Calculations on the yttrium-yttrium pair (Y_Zr–Y_Zr) in monoclinic ZrO2 (charge -1, spin 1/2, about C1 symmetry, nucleus: O with 2 Zr at 2.02 to 2.05 Å and 1 Y at 2.28 Å, 2.81 Å from the atom with the most spin) with HSE06 (remark: this charge is never the stable one) yield a ¹⁷O HFC principal value A_ii (lowest in magnitude) of 1.14 MHz, a ¹⁷O A-tensor eigenvalue of intermediate magnitude of 1.35 MHz, a ¹⁷O A-tensor eigenvalue of largest magnitude of -9.46 MHz and a core contribution to the ¹⁷O Fermi contact term of 2.83 MHz. Calculations on the tin-nitrogen pair (Sn_Hf–N_O) in monoclinic HfO2 (charge 0, spin 1/2, on the O site with 3 Hf at a mean 2.08 Å, about C1 symmetry, nucleus: O with 4 Hf at 2.13 to 2.25 Å, 2.98 Å from the atom with the most spin) with HSE06 (remark: this charge is never the stable one) yield a ¹⁷O HFC principal value A_ii (lowest in magnitude) of -2.37 MHz, a ¹⁷O A-tensor eigenvalue of intermediate magnitude of -2.42 MHz, a ¹⁷O A-tensor eigenvalue of largest magnitude of -9.15 MHz and a core contribution to the ¹⁷O Fermi contact term of 1.58 MHz.